{"formula": "Ga5N2As2Sb", "sg": "Cm", "xc": "PET-MAD-S 1.6 (machine-learned potential)", "mean atomic volume [Å^3/atom]": 18}
{"formula": "Ca4Fe4P4CN3", "sg": "I4mm", "xc": "GGA-PBEsol", "mean atomic volume [Å^3/atom]": 13}
{"formula": "Ti5Ag3", "sg": "P4/mmm", "xc": "GGA-PBEsol", "mean atomic volume [Å^3/atom]": 17}
{"formula": "Sn4SiGe3", "sg": "R3m", "xc": "MS1", "mean atomic volume [Å^3/atom]": 28}
{"formula": "TiHfCr", "sg": "Imma", "xc": "HSE06", "mean atomic volume [Å^3/atom]": 17}
{"formula": "Al2SSe2", "sg": "I41md", "case": "at p = 4 GPa", "xc": "GGA-PBEsol", "mean atomic volume [Å^3/atom]": 24}
{"formula": "NiAu8In5", "sg": "Amm2", "xc": "r²SCAN", "mean atomic volume [Å^3/atom]": 19}
{"formula": "ZnAl2SnO6", "sg": "R3", "case": "R3 order with 46% unlike pairs", "xc": "rigid-ion Morse (force field)", "mean atomic volume [Å^3/atom]": 10}
{"formula": "LaRhSiP", "sg": "P4/nmm", "xc": "LDA", "mean atomic volume [Å^3/atom]": 19}
{"formula": "Ti3VN2", "sg": "Imma", "xc": "GGA-PBEsol", "mean atomic volume [Å^3/atom]": 12}
{"formula": "Ti2NbMo5", "sg": "P4/mmm", "xc": "GGA-PBEsol", "mean atomic volume [Å^3/atom]": 15}
{"formula": "Si3As4", "sg": "P-43m", "xc": "GGA-PBEsol", "mean atomic volume [Å^3/atom]": 21}
{"formula": "Zr6IrCo", "sg": "I4/mmm", "xc": "MACE-MPA-0 (machine-learned potential)", "mean atomic volume [Å^3/atom]": 20}
{"formula": "TaNb6WC4", "sg": "P3m1", "case": "at p = 4 GPa", "xc": "r²SCAN", "mean atomic volume [Å^3/atom]": 14}
{"formula": "V6AgSe8", "sg": "R-3", "xc": "SevenNet-l3i5 (machine-learned potential)", "mean atomic volume [Å^3/atom]": 20}
{"formula": "NaLu2NbO6", "sg": "R3", "case": "ordered R3 structure with 12% unlike-atom pairs", "xc": "HSE06", "mean atomic volume [Å^3/atom]": 14}